formula; symmetry; system; method; result
orthorhombic Sr-Ag-Sn compound Sr2Ag3Sn; #26; -; DFT (r2SCAN); volume 26.6 Å³/atom
Th6Mn23-type Fe23Lu6; #225; -; r2SCAN+rVV10; magnetic moment 1.87 μB/atom
cubic Laves phase Co2Zr; -; (100) surface plane; DFT (r2SCAN); adsorption energy of F by r2SCAN -2.337 eV
triclinic potassium tin oxide KSnO2; #2; -; DFT (r2SCAN); bulk modulus 33 GPa
monoclinic Br4NbOTl; #5; (100) surface plane; the study of adsorption in HSE06+D4 (starting from r2SCAN+rVV10's structures); adsorption energy of H by HSE06+D4 0.33 eV
perovskite CrO3Tl; -; -; r2SCAN+U+rVV10, without spin-orbit coupling, at 300 K; "density-of-states mass of the electrons 0.37 mₑ; density-of-states mass of the holes 3.18 mₑ"
triclinic barium pyrovanadate; #2; -; r2SCAN+U; "density 4.50 g/cm³; energy above competing phases -19 meV/atom"
tetragonal Nb-Au compound NbAu; #129; (001) surface plane; DFT (r2SCAN); work function 4.80 eV
Li3NbO4; I-43m; neutral O vacancy; DFT (r2SCAN); change of the net moment by a vacancy 0.00 μB
monoclinic AsLa3Te3; #11; -; r2SCAN+rVV10; volume 36.7 Å³/atom
perovskite O3RuY; -; (121) surface plane; DFT (r2SCAN); ionization potential 4.48 eV
tetragonal Hf2Sb3Te; #99; -; r2SCAN+rVV10; "shear modulus 45 GPa; Young's modulus 116 GPa"
chalcopyrite copper aluminum diselenide; #122; -; r2SCAN+rVV10; "elongation of the equilibrium shape 1.23; flatness of the equilibrium shape 1; share of the equilibrium shape on its main form of face 39 %; mean surface energy of the equilibrium shape 0.64 J/m²; formation energy of a 5 nm particle -0.627 eV per atom; sphericity of the equilibrium shape 0.92"
tetragonal AgCdCuS4Si; #82; -; DFT (r2SCAN); volume 20.5 Å³/atom
Hf3Co2In3; P-62m; -; DFT (r2SCAN); "density 11.16 g/cm³; energy above competing phases 10 meV/atom; cohesive energy 4.81 eV/atom; states at Fermi level 0.47 per eV per atom"
orthorhombic Cu16O15SSr8; #42; -; hybrid DFT (HSE06); volume 15.3 Å³/atom